First-principles data

cubic Y2O3 in Ia-3, Al on Y's site next to a vacancy of O, charge +1, spin 1/2, on the Y site with 6 O at a mean 2.28 Å, about C1 symmetry, nucleus: Y with 5 O at 2.20 to 2.34 Å, 4.1 Å from the atom with the most spin by r2SCAN on HSE06 geometries (remark: hardly checked against measurements for such a metal; the orbital term is left out, and may be large; the isotropic part lacks core polarization) => isotropic hyperfine constant a of yttrium-89 -76.1 MHz, A_dip(⁸⁹Y) (A∥ = A_iso + 2A_dip) -5.63 MHz
Mo in Im-3m, H_i-O_i defect pair, 108-site supercell by PBEsol on rescaled r2SCAN geometries (remark: not checked against measurements) => binding energy of the lowest-energy configuration found (positive = attractive) 0.207 eV
cubic diamond (C), N at a substitutional site next to Si at a substitutional site, charge 0, spin 1/2, about Cs symmetry, nucleus: C with 4 C at 1.53 to 1.55 Å, 2.35 Å from the atom with the most spin by DD-PBE0 on HSE06 geometries => ¹³C Fermi contact term a 26.1 MHz, b(¹³C) (where A∥ = a + 2b) 2.27 MHz, net spin within the atom's Voronoi cell 0.022 electrons
Si-O bond breaking by HF(aq) in SiO2 modeled as a Si(OH)F2-OSiH3 cluster, 1 further explicit water, etchant at 1 mol/L, associative path by PBE0-D3(BJ)/SMD//B3LYP-D4 (remark: this method missed its lab check; the change with temperature is unreliable) => base-10 logarithm of the per-bond Eyring rate in s⁻¹ at 80 °C and an etchant concentration of 1 mol L⁻¹ 3.7
In interstitial in a-Al2O3, charge +2, Fermi level at mid-gap, mean over cells' lowest sites by HSE06 on r2SCAN geometries (remark: not checked against measurements; a learned potential made the glass) => solution energy referenced to the isolated In atom -0.32 eV
ordered Mg0.125Zn0.875Se in F-43m, As on the Mg site, an ordered alloy, with the pure elements as reservoirs by r2SCAN with HSE06 band edges (remark: not checked against measurements) => energy of defect formation with the Fermi level at the gap centre 4.07 eV, most stable charge state with the Fermi level at midgap 1 e
Sb-doped InGaZnO4 (R3m, 25% of Ga sites substituted, 3.1×10²¹ cm⁻³), crystal with Ga and Zn in separate layers, periodic array of neutral dopants, at the undoped r2SCAN lattice, site symmetry m, no spin-orbit coupling by LAK on r2SCAN geometries (remark: not checked against measurements; one dopant per cell can't show mixed charge states) => host-band free-carrier count per dopant 0.00
TaN in Fm-3m, isolated [110] nanowire with a diameter of 0.42 nm, made, 4 atoms per repeat, as Ta2N2 by RPBE on rescaled r2SCAN geometries (remark: another spin state competes) => DOS at E_F 0.405 states/(eV atom)